DFT results

[r²SCAN+U+rVV10] TlCuMnBr6 (space group P312): magnetic moment = 0.57 μB/atom
[r²SCAN] Ni4IrPt5 (space group P4/mmm): magnetic moment = 0.50 μB/atom
[r²SCAN+rVV10] MnFeSb6 (space group C2/m): magnetic moment = 0.38 μB/atom
[r²SCAN+U] Sr2YWO6 (space group C2/m): magnetic moment = 0.00 μB/atom
[r²SCAN] Sc5Ge2Bi (space group I4/mcm): magnetic moment = 0.25 μB/atom
[r²SCAN+U] Na4Co3PaO8 (space group C2/m): magnetic moment = 0.12 μB/atom
[r²SCAN] AgRuF6 (space group R-3): magnetic moment = 0.00 μB/atom
[r²SCAN+rVV10] Rb2CeScSe4 (space group P2/m): magnetic moment = 0.12 μB/atom
[r²SCAN+U] Cs3CuZn2F9 (space group C2/m): magnetic moment = 0.00 μB/atom
[r²SCAN] V3NiP2 (space group Pmc2_1): magnetic moment = 0.00 μB/atom
[r²SCAN] NiRh5Al4 (space group P4/mmm): magnetic moment = 0.18 μB/atom
[r²SCAN] EuMgPd (space group Pnma): magnetic moment = 2.37 μB/atom